Formula  Space group  Functional  Remark  E_f [eV/atom]
monoclinic ZrNbV₄Ir₂  Pm  DFT-LDA  doubtful: it includes the strain energy of another functional's geometry  -0.37
tetragonal Hf₅MoFe₄  P4/mmm  HSE  doubtful: it includes the strain energy of another functional's geometry  0.12
tetragonal Al₄PAs₂Sb  I4̄2m  GGA-PBEsol  -  -0.37
orthorhombic Sr₃MgPd₃  Cmcm  HSE  -  -0.68
Ti2RuNiGe2  Pmn21  HSE  doubtful: it includes the strain energy of another functional's geometry  -0.70
rhombohedral Ta₂VC₂  R3̄m  r²SCAN  -  -0.67
rhombohedral Mn₆Si₃Ge  R3m  SCAN+rVV10  doubtful: it includes the strain energy of another functional's geometry  -0.15
orthorhombic Cd₅Se₂STe₂  Imm2  r²SCAN  -  -0.67